DFT results

amorphous HfO2 with 15.1 HCl nm⁻² adsorbed on the clean surface, surface area of 1.20 nm² per cell by r2SCAN+rVV10 (remark: a rebuilt layer, which a real surface needn't reach; one patch of a glass that a learned potential made) -> mean Bader charge (added H bonded to 1 O) 0.63 e, mean H-O bond length (added H bonded to 1 O) 0.983 Å